Calculated properties

| formula | space group | system | functional | remark | ¹⁸¹Ta anisotropic hyperfine parameter b (A∥ = a + 2b) [MHz] |
|---|---|---|---|---|---|
| sapphire (aluminium oxide) | - | substitutional Ta impurity at the Al site (Ta_Al), charge 0, spin 1, about C3 symmetry, nucleus: Ta with 6 O at 2.04 to 2.12 Å, part of the defect and with the most spin | HSE | transition-metal guests' couplings missed their lab check; the orbital term is left out, and may be large; the isotropic part lacks core polarization; in a test radical the isotropic part was over 25% off the all-electron value | -31.7 |
| monoclinic zirconium oxide | - | Mg–Ta defect pair (Mg_Zr–Ta_Zr), charge -2, spin 1/2, about C1 symmetry, nucleus: Ta with 7 O at 2.00 to 2.25 Å, part of the defect and with the most spin | r²SCAN on HSE06 geometries | transition-metal guests' couplings missed their lab check; the orbital term is left out, and may be large; the isotropic part lacks core polarization; in a test radical the isotropic part was over 25% off the all-electron value | -50.1 |
| ordered Hf0.5Zr0.5O2 | #7 | Ta–vacancy defect pair (Ta_Hf–V_O), polar orthorhombic phase, Hf and Zr in alternate (001) planes, charge -2, spin 1/2, on the O site with 1 Hf and 2 Zr at a mean 2.11 Å, about C1 symmetry, nucleus: Ta with 5 O at 2.04 to 2.38 Å and 1 Zr at 2.83 Å, part of the defect and with the most spin | DD-PBE0 on HSE06 geometries | transition-metal guests' couplings missed their lab check; the orbital term is left out, and may be large; the isotropic part lacks core polarization | 43.1 |